DFT results

* [In(NH₃)(OH)(H₂O)₄]2+ cation in aqueous media, singlet state, octahedral geometry: B3LYP-D4/C-PCM with no outer waters O-H bond distance (most positive H) 0.973 Å, vibrational ZPE 390.8 kJ/mol, CN(In) 6
* [Co(C₄H₂O₄)(H₂O)₅] in water, octahedral, quartet, ligand bound by 1 carboxyl O; ligand, in any protonation state: maleate: B3LYP-D4/C-PCM with no outer waters O-H bond distance (most positive H) 0.971 Å, vibrational ZPE 482.4 kJ/mol, CN(Co) 6
* aqueous [Zr(C2H2O3)(OH)2(H2O)3], distorted pentagonal bipyramidal, singlet, ligand bound by 1 alcohol O and 1 carboxyl O; ligand, in any protonation state: glycolate: B3LYP-D4/C-PCM with no outer waters O-H bond distance (most positive H) 0.971 Å, vibrational ZPE 374.2 kJ/mol, CN(Zr) 7
* aqueous-phase [Al(C₆H₄O₂)₂(H₂O)₂]−, octahedral, singlet, ligand bound by 4 phenolic O; ligand, in any protonation state: catecholate: B3LYP-D4/C-PCM with no outer waters O-H bond distance (most positive H) 0.971 Å, vibrational ZPE 590.8 kJ/mol, CN(Al) 6
* MoO₃F(OH)²⁻ ion in water solution, distorted trigonal bipyramidal, singlet: B3LYP-D4/C-PCM with no outer waters O-H bond distance (most positive H) 0.971 Å, vibrational ZPE 61.6 kJ/mol, CN(Mo) 5
* aqueous [Co(NO2)(H2O)4]⁺, distorted octahedral, quartet, ligand bound by 2 O; ligand, in any protonation state: nitrite: B3LYP-D4/C-PCM with no outer waters O-H bond distance (most positive H) 0.971 Å, vibrational ZPE 285.7 kJ/mol, CN(Co) 6
* [Pd(NH₃)₃(H₂O)]2+ cation in aqueous media, singlet, square-planar structure: B3LYP-D4/C-PCM with no outer waters O-H bond distance (most positive H) 0.974 Å, vibrational ZPE 375.6 kJ/mol, CN(Pd) 4
* [Ni(C₂H₂N₃)(H₂O)₅]⁺ dissolved in water, octahedral, triplet, ligand bound by 1 ring N; ligand, in any protonation state: 1,2,4-triazole: B3LYP-D4/C-PCM with no outer waters O-H bond distance (most positive H) 0.971 Å, vibrational ZPE 453.4 kJ/mol, CN(Ni) 6
* aqueous-phase [HfF₂(OH)₃(H₂O)]−, singlet state, octahedral geometry: B3LYP-D4/C-PCM with no outer waters O-H bond distance (most positive H) 0.971 Å, vibrational ZPE 164.2 kJ/mol, CN(Hf) 6
* aqueous-phase [Si(C₂O₄)₂(OH)(H₂O)]−, octahedral, singlet, ligand bound by 4 carboxyl O; ligand, in any protonation state: oxalate: B3LYP-D4/C-PCM with no outer waters O-H bond distance (most positive H) 0.974 Å, vibrational ZPE 255.0 kJ/mol, CN(Si) 6
* aqueous [Zr(H3SiO4)(OH)(H2O)6]²⁺, dodecahedral, singlet, ligand bound by 1 O, protonated at O ×3; ligand, in any protonation state: silicate: B3LYP-D4/C-PCM with no outer waters O-H bond distance (most positive H) 0.971 Å, vibrational ZPE 554.6 kJ/mol, CN(Zr) 8
* aqueous [MoOF5(OH)]²⁻, pentagonal bipyramidal, singlet: B3LYP-D4/C-PCM with no outer waters O-H bond distance (most positive H) 0.971 Å, vibrational ZPE 70.9 kJ/mol, CN(Mo) 7